Q: What does r2SCAN+rVV10 give for the polar Pca2₁ phase of HfO$_{2}$ with 6.25 cat.% La and 6.25 cat.% V (stress-free, one quasi-random Hf28La2V2O64 cell) (remark: not checked against measurements; uncertain, as one strain is very soft)?
A: The Hill average of the bulk modulus, K$_{H}$ is 193 GPa and the shear modulus (Voigt–Reuss–Hill average) is 88 GPa.

Task: estimate the HSE06 result for Hf$_{0.5}$Zr$_{0.5}$O$_{2}$ (polar orthorhombic Pca2₁) doped with Ho on 18.8% of the cation sublattice and charge-balanced by vacancies on 4.69% of O sites (stress-free, one quasi-random Hf13Zr13Ho6O61 cell) (remark: not checked against measurements; the polar phase is strongly distorted; a more distorted form of the stress-free polar phase is lower).
Answer: Hill average of the bulk modulus, K$_{H}$ 191 GPa and shear modulus (Voigt–Reuss–Hill average) 82 GPa

Q: What does r2SCAN+rVV10 give for (Al, Mo)-codoped t-Hf$_{0.5}$Zr$_{0.5}$O$_{2}$ (P42/nmc) with dopants on 12.5% and 6.25% of cation sites, respectively (stress-free, one quasi-random Hf13Zr13Al4Mo2O64 cell) (remark: not checked against measurements; the tetragonal cell is distorted, and is tetragonal only on average)?
A: The Hill average of the bulk modulus, K$_{H}$ is 181 GPa and the shear modulus (Voigt–Reuss–Hill average) is 65 GPa.

Q: What does r2SCAN give for cation–anion codoped Pca2₁ HfO$_{2}$ (Y on 3.12% of cation sites, F on 1.56% of anion sites) (stress-free, one quasi-random Hf31YO63F cell) (remark: not checked against measurements)?
A: The Hill average of the bulk modulus, K$_{H}$ is 219 GPa and the shear modulus (Voigt–Reuss–Hill average) is 116 GPa.

Q: What does r2SCAN+rVV10 give for the polar Pca2₁ phase of Hf$_{0.5}$Zr$_{0.5}$O$_{2}$ with 6.25 cat.% Ga and 6.25 cat.% P (stress-free, one quasi-random Hf14Zr14Ga2P2O64 cell) (remark: not checked against measurements)?
A: The Hill average of the bulk modulus, K$_{H}$ is 188 GPa and the shear modulus (Voigt–Reuss–Hill average) is 86 GPa.

Task: estimate the PBEsol result for the polar Pca2₁ phase of HfO$_{2}$ with 12.5 cat.% Y and 6.25 cat.% W (stress-free, one quasi-random Hf26Y4W2O64 cell) (remark: not checked against measurements).
Answer: Hill average of the bulk modulus, K$_{H}$ 190 GPa and shear modulus (Voigt–Reuss–Hill average) 98 GPa

Q: What does r2SCAN+rVV10 give for the polar Pca2₁ phase of HfO$_{2}$ with 3.12 cat.% Y and 3.12 cat.% V (stress-free, one quasi-random Hf30YVO64 cell) (remark: not checked against measurements)?
A: The Hill average of the bulk modulus, K$_{H}$ is 201 GPa and the shear modulus (Voigt–Reuss–Hill average) is 110 GPa.